Computed values

Task: estimate the HSE06+D3(BJ) result for a sheet of Al3GaTe2SeS (remark: doubtful: it includes the strain energy of another functional's geometry).
Answer: mixing energy relative to isostructural Ga₄Te₂SeS and Al₄Te₂SeS sheets -12.11 meV atom⁻¹